tetragonal YSc$_2$InN$_4$ (I4/mmm)
functional: PBEsol
cell length a: 4.639 Å
length of lattice vector c: 9.205 Å
calculated density: 5.862 g/cm³
mean nearest-neighbour (NN) spacing: 2.301 Å

monoclinic PtNi$_3$Ge$_2$Si$_2$ (Pm), (001) plane strained biaxially by +4.5%
functional: PBEsol
cell length a: 5.560 Å
b: 3.611 Å
length of lattice vector c: 5.490 Å
calculated density: 8.626 g/cm³
mean nearest-neighbour (NN) spacing: 2.343 Å
shortest Si–neighbor distance in the first coordination shell: 2.253 Å